Compound	System	Method	Remark	O 1s binding energy relative to the valence band maximum of amorphous InGa3Zn2O8, calibrated to one measured peak [eV]
a-Al2O3/a-InGa3Zn2O8 stack	mean line of the regular O atoms inside the amorphous InGa3Zn2O8 in a stack	PBEsol ΔSCF on HSE06 geometries	one small model of the interface	529.22